Calculated properties

## shorted metal-ferroelectric-metal structure of Pca2_1 Hf<sub>0.5</sub>Zr<sub>0.5</sub>O<sub>2</sub>(001) with Ti-terminated TiN(111) as top and bottom electrodes, 8 cation planes thick, ordered alloy, rock-salt TiN strained to fit the film, abrupt single-domain model, polarization counted from cubic fluorite, with 1 O added for each outermost cation at its top interface, polarized away from the top interface
RPBE on r2SCAN+rVV10 geometries results
remark: not checked against measurements; the film became distorted at an interface; the reference film became distorted at an interface; includes any change in the interface's reconstruction
uncorrected oxygen incorporation energy at the stoichiometric interface with respect to O<sub>2</sub> at 0 K: -4.29 eV per O added

## a shorted capacitor of polar (Pca21) Hf0.5Zr0.5O2 (001) between Mo(110) electrodes, 8 cation planes thick, ordered alloy, bcc Mo strained to fit the film, abrupt single-domain model, polarization counted from cubic fluorite, with 1/6 O added for each outermost cation at its top interface, polarized away from the top interface
r2SCAN+rVV10 results
remark: not checked against measurements; includes any change in the interface's reconstruction
uncorrected oxygen incorporation energy at the stoichiometric interface with respect to O<sub>2</sub> at 0 K: -4.23 eV per O added